bare Mo(110), surface Mo atom (bonded to 10 Mo, and to Ga of the adsorbate; level with the adsorbate-free surface's top heavy atom; one of 2 alike) beside the adsorbed product of the step GaMe3 → GaMe2* + Me*, coverage 0.89 per nm² by RPBE ΔSCF on r²SCAN+rVV10 geometries (remark: its lab check passed, but had no case like this; the product may have lower forms) → core-level Mo 3d5/2 binding energy (from the Fermi level, calibrated to one measured line) 227.66 eV, core-level Mo 3d5/2 binding-energy shift (relative to the substrate's own line) -0.23 eV